Computed values

formula; space group; system; functional; remark; binding energy (positive if they attract) (F_O(+1) + v_Hf(-4) → F_O–v_Hf(-3)) [eV]
polar orthorhombic hafnium dioxide; Pca21; substitutional F impurity at the O site next to a vacant Hf site (F_O–Va_Hf); PBE0; "F_O–v_Hf can rearrange into a lower defect; v_Hf(-4) may not be converged; v_Hf can rearrange into a lower defect"; 1.73